Zr₄GaO₂S (P6̄m2, No. 187) by SevenNet-0 (machine-learned potential) → elastic constant C44 27.03 GPa, Poisson's ratio (Hill average) 0.407, longitudinal speed of sound in a polycrystal 5.264 km/s, transverse speed of sound in a polycrystal 2.088 km/s, elastic Debye temperature 279.8 K
NbTi₃C₂N₂ (I4/mmm, No. 139) by PET-OMAD-S (machine-learned potential) → elastic constant C44 134.9 GPa, Poisson's ratio (Hill average) 0.228, longitudinal speed of sound in a polycrystal 8.825 km/s, transverse speed of sound in a polycrystal 5.236 km/s, elastic Debye temperature 803.6 K
Cd₂MgS₂Te (P3m1, No. 156) by PET-OMat-S (machine-learned potential) → elastic constant C44 11.08 GPa, Poisson's ratio (Hill average) 0.356, longitudinal speed of sound in a polycrystal 3.839 km/s, transverse speed of sound in a polycrystal 1.814 km/s, elastic Debye temperature 199.3 K
Ga8PAs3Sb4 (R3m) by PET-MAD-S 1.6 (machine-learned potential) → elastic constant C44 32.85 GPa, Poisson's ratio (Hill average) 0.240, Vickers hardness (empirical estimate) 5.466 GPa, longitudinal speed of sound in a polycrystal 4.467 km/s, transverse speed of sound in a polycrystal 2.614 km/s, elastic Debye temperature 293.2 K
chalcopyrite MgSnSb₂ by PET-OMAD-S (machine-learned potential) → elastic constant C44 25.02 GPa, Poisson's ratio (Hill average) 0.304, longitudinal speed of sound in a polycrystal 3.823 km/s, transverse speed of sound in a polycrystal 2.028 km/s, elastic Debye temperature 207.6 K
Re2GaC (P63/mmc) by PET-OMat-S (machine-learned potential) → elastic constant C44 31.32 GPa, Poisson's ratio (Hill average) 0.437, longitudinal speed of sound in a polycrystal 4.296 km/s, transverse speed of sound in a polycrystal 1.441 km/s, elastic Debye temperature 208.9 K
V₂Ir₃In (P4/mmm, No. 123) by MACE-MPA-0 (machine-learned potential) → elastic constant C44 76.96 GPa, Poisson's ratio (Hill average) 0.320, longitudinal speed of sound in a polycrystal 4.774 km/s, transverse speed of sound in a polycrystal 2.455 km/s, elastic Debye temperature 332.4 K
MgPdCuGa (F4̄3m, No. 216) by GAM → elastic constant C44 83.73 GPa, Poisson's ratio (Hill average) 0.287